First-principles data

When Cmc21 Si2N2O(110) on Pnma Mg2SiO4(010) is calculated with r²SCAN+rVV10 with HSE06 band edges, the valence band offset E_v(Si2N2O) − E_v(Mg2SiO4) is 1.58 eV and the conduction band offset E_c(Si2N2O) − E_c(Mg2SiO4) is 1.45 eV.

We ran HSE on tetragonal Ga2AsP(100) [zincblende (110)] on cubic SiGe(110) (remark: not checked against measurements) and found that its valence band offset E_v(Ga2AsP) − E_v(SiGe) is -0.49 eV and its conduction band offset E_c(Ga2AsP) − E_c(SiGe) is 0.25 eV.